DFT results

| compound | symmetry | case | method | result | experiment |
|---|---|---|---|---|---|
| PbCd5S3Se3 | Cm | point defect Va_{S}^0 (next to 2 Cd and 2 Pb), 36-atom cell, chemical potentials of the pure elements | hybrid DFT (HSE06) | formation energy 2.09 eV | - |
| AgZn2GaSe4 | Pm | point defect Pb_{Ga}, 1/4 substitution | DFT (r2SCAN) | substitution energy 0.90 eV | - |
| YScTa2O8 | P2 | - | GW (G0W0 from r2SCAN) | median energy of the optical transitions 10.30 eV | - |
| Ti2WCu4Al | P2_1/m | (010) surface, 5.0 Å thick | DFT (r2SCAN) | mean distance to the nearest neighbour 2.504 Å; distance between the film's outermost nuclei 3.445 Å; shortest distance between two atoms 2.406 Å | - |
| TiNb3Co8 | P3m1 | point defect Ta_{Nb} (next to 12 Co and 4 Nb), 1/9 substitution | DFT (PBEsol) | density of states within about 0.4 eV of the Fermi level 1.434 states/eV per atom; spin polarisation near the Fermi level -7.09 %; net spin moment of the cell 9.785 μB; largest spin moment on one atom 0.639 μB | - |
| SrH4N2 | I4_1/amd | - | hybrid DFT (HSE06) | lattice constant a 5.477 Å; lattice constant c 11.12 Å; density 2.384 g/cm³; mean distance to the nearest neighbour 1.249 Å; shortest distance between two atoms 1.021 Å | a = 5.451, c = 10.91 Å, density 2.45 g/cm³ (anatase type, pycnometry) |
| Cs3KAg2Sb2 | Pm | Pb substituting for Ag, 1 in 8 | hybrid DFT (HSE06) | calculated gap between filled and empty levels 0.000 eV | - |
| Mg4Pt2InAl | P-6m2 | - | HSEsol | density of states within about 0.2 eV of the Fermi level 0.285 states/eV per atom | - |